r²SCAN+U run on Ti3O5 (trititanium pentoxide) in #14 finished: theoretical density = 4.25 g/cc, energy relative to the most stable decomposition products = 11 meV per atom; vs measured: Ti3O5 (C2/m): density = 4.24 g/cm³ (298 K)
r²SCAN+rVV10 run on Cr2GeTe3 in #147 (remark: the magnetic order is undecided) finished: net magnetic moment μ = 1.08 μ_B/atom
r²SCAN+U run on Ni5GeO4(BO3)2 in #14 finished: theoretical Eg = 3.27 eV
r2SCAN run on YZn11 in #221 finished: net magnetic moment μ = 0.00 μ_B/atom
r2SCAN run on BaFe2GeSe6 in P21212 finished: theoretical density = 4.45 g/cc, energy relative to the most stable decomposition products = 25 meV per atom, cohesive energy per atom = 3.83 eV atom⁻¹
r²SCAN+rVV10 run on Ag2ZnSnS3 in #4 finished: enthalpy of formation = -0.45 eV atom⁻¹
r2SCAN run on Nb3Ag5 in #2 finished: net magnetic moment μ = 0.00 μ_B/atom
r2SCAN run on HfFeSi3 in #32 finished: theoretical density = 7.37 g/cc, energy relative to the most stable decomposition products = 95 meV per atom, cohesive energy per atom = 5.42 eV atom⁻¹, electronic density of states at the Fermi level N(EF) = 0.26 per eV per atom
r²SCAN+rVV10 run on Tl2Sn2S3 in C2/c, (110) surface finished: VBM depth below vacuum = 4.58 eV
r2SCAN run on Sc2Ge5 in #59 finished: theoretical Eg = 0.00 eV
r²SCAN+rVV10 run on Ge3As2Se3 in #160 finished: volume = 23.1 Å^3/atom
r2SCAN run on YNiAuZn3 in #160 finished: compression modulus = 120 GPa